Calculated properties

## hydroxylated α-Al2O3(0001), with 15.3 bridging OH per nm², one impact of a neutral 50 eV Ar atom, incident along the normal, on a line that passes 1.44 Å from H 0.8 Å above the top and 0.95 Å from O at the top, slab at 0 K, depths below the host's highest atom, negative above it
r²SCAN molecular dynamics results
remark: the total energy wasn't well conserved; one trajectory, not a mean
E_kin of the projectile at 0.8 fs: 50.03 eV
E_kin of the projectile at 5 fs: 49.97 eV
E_kin of the projectile at 9.2 fs: 49.11 eV
E_kin of the projectile at 13.4 fs: 44.29 eV
E_kin of the projectile at 17.8 fs: 32.80 eV
E_kin of the projectile at 18.7 fs: 30.45 eV

## uncovered Mo(110) substrate, one impact of a neutral 25 eV Kr atom, incident along the normal, aimed at a point 0.1 Å from the highest Mo atom, on a line that passes 0.10 Å from Mo at the top and 1.47 Å from Mo 2.1 Å below the top, slab at 0 K, depths below the host's highest atom, negative above it
r²SCAN molecular dynamics results
remark: one trajectory, not a mean
E_kin of the projectile at 1.3 fs: 25.04 eV
E_kin of the projectile at 9.8 fs: 25.05 eV
E_kin of the projectile at 18.4 fs: 24.98 eV
E_kin of the projectile at 27 fs: 23.93 eV
E_kin of the projectile at 36.4 fs: 13.01 eV
E_kin of the projectile at 41 fs: 3.68 eV

## α-quartz SiO2(0001) with 9.7 geminal silanols per nm², after 9.7 exchanges per nm² of OH for Cl, one impact of a neutral 25 eV Ar atom, incident along the normal, on a line that passes 1.93 Å from Cl 0.7 Å above the top and 0.54 Å from O 1.4 Å below the top, slab at 0 K, depths below the host's highest atom, negative above it
r²SCAN molecular dynamics results
remark: the total energy wasn't well conserved; one trajectory, not a mean
E_kin of the projectile at 39.6 fs: 9.57 eV
E_kin of the projectile at 116.7 fs: 1.65 eV
E_kin of the projectile at 228.9 fs: 0.07 eV
E_kin of the projectile at 354.8 fs: 0.18 eV
E_kin of the projectile at 518.5 fs: 0.07 eV

## Si(111), with one Cl on each top Si atom, one impact of a neutral 25 eV Ar atom, incident along the normal, aimed at a point 0.1 Å from the highest Si atom, on a line that passes 0.10 Å from Cl 2.1 Å above the top and 0.10 Å from Si at the top, slab at 0 K, depths below the host's highest atom, negative above it
r²SCAN molecular dynamics results
remark: one trajectory, not a mean
E_kin of the projectile at 68.8 fs: 0.93 eV
E_kin of the projectile at 97.2 fs: 0.93 eV
E_kin of the projectile at 128.1 fs: 0.92 eV

## Cu(111) loaded with 9.1 Cl per nm², starting from the bare surface, one impact of a neutral 15 eV Ar atom, incident along the normal, on a line that passes 0.84 Å from Cl 1.6 Å above the top and 0.17 Å from Cu 0.4 Å below the top, slab at 0 K, at the moment of the greatest force on the projectile
r²SCAN molecular dynamics results
remark: the total energy wasn't well conserved; one trajectory, not a mean
projectile kinetic energy: 5.63 eV

## bare amorphous InGaZnO4, one impact of a neutral 5 eV H atom, incident along the normal, aimed at a point 0.1 Å from the highest In atom, on a line that passes 1.69 Å from O at the top and 0.10 Å from In 1.2 Å below the top, slab at 0 K, depths below the host's highest atom, negative above it
r²SCAN molecular dynamics results
remark: one trajectory, not a mean; a learned potential made the glass
E_kin of the projectile at 0.3 fs: 5.04 eV
E_kin of the projectile at 2.3 fs: 5.08 eV
E_kin of the projectile at 4.3 fs: 5.12 eV
E_kin of the projectile at 6.4 fs: 4.43 eV
E_kin of the projectile at 8.6 fs: 0.04 eV
E_kin of the projectile at 10.2 fs: 3.16 eV

## W(110) loaded with 14.2 F per nm², starting from the bare surface, one impact of a neutral 15 eV Ar atom, incident along the normal, aimed at a point 0.1 Å from the middle of the widest gap between the top atoms, on a line that passes 1.92 Å from F 1.6 Å above the top and 1.74 Å from F 1.2 Å above the top, slab at 0 K, depths below the host's highest atom, negative above it
r²SCAN molecular dynamics results
remark: one trajectory, not a mean
E_kin of the projectile at 1.3 fs: 15.02 eV
E_kin of the projectile at 8.9 fs: 14.87 eV
E_kin of the projectile at 16.6 fs: 13.98 eV
E_kin of the projectile at 24.4 fs: 11.10 eV
E_kin of the projectile at 35 fs: 5.08 eV
E_kin of the projectile at 41.5 fs: 1.02 eV

## single free-standing layer of hexagonal BN, one impact of a neutral 5 eV Cl atom, incident along the normal, on a line that passes 0.71 Å from B at the top and 0.73 Å from N at the top, slab at 0 K, depths below the host's highest atom, negative above it
r²SCAN molecular dynamics results
remark: one trajectory, not a mean
E_kin of the projectile at 165.9 fs: 0.21 eV

## fluorinated monoclinic HfO2(-111) with 18.3 F per nm², after 2.3 exchanges per nm² of O for 2 F, one impact of a neutral 25 eV Ar atom, incident along the normal, on a line that passes 1.32 Å from F 1.0 Å above the top and 0.56 Å from Hf 0.5 Å below the top, slab at 0 K, at the moment of the greatest force on the projectile
r²SCAN molecular dynamics results
remark: the total energy wasn't well conserved; one trajectory, not a mean
projectile kinetic energy: 6.57 eV